crystal & symmetry & theory & result \\
\hline
La2PSi & #63 & r²SCAN+rVV10 & elastic constant C11 135 GPa; elastic constant C12 50.8 GPa; elastic constant C13 57.7 GPa; elastic constant C22 118 GPa; elastic constant C23 29.8 GPa; elastic constant C33 132 GPa \\
Al4FeNi3 & #123 & r2SCAN & small-sphere absorption in water over the 400–700 nm range 21 μm²/μm³; small-sphere absorption in water over the 700–1350 nm range 6.8 μm²/μm³ \\